freestanding (101)-oriented tetragonal ZrO2 (P42/nmc) thin film with a thickness of 6 cation layers, indexed on a 3.6 × 3.6 × 5.2 Å cell, 1×2 cell, bare, doped with 2 Y for Zr and 1 O vacancy per 91 Å² cell, dopants in the second cation layer by LDA on r2SCAN+rVV10 geometries (remark: not checked against measurements) → dissolution energy of bixbyite Y2O3 with displaced host cations forming monoclinic ZrO2 -0.588 eV per Y, Δ(E_vac,near − E_vac,far) on doping (faces near to and far from the dopants) -0.50 eV
freestanding (001)-oriented HfO2 thin film 6 cation layers thick, cut from the ferroelectric orthorhombic Pca2_1 phase, polar axis c, 1×2 cell, with 2 × (OH⁻ added on the positive face and H⁺ added on the negative face), doped with 1 Y for Hf and 1 interstitial H per 52 Å² cell, dopants in the outermost cation layer at the polarization's positive face by LDA on r2SCAN+rVV10 geometries (remark: not checked against measurements) → solution energy (taking up bixbyite Y2O3 and H2O and giving off monoclinic HfO2) -1.441 eV per Y